Calculated properties

formula  space group  theory  calculated E_gap [eV]
orthorhombic InAsSe3  Cmc21, #36  HSE06  1.16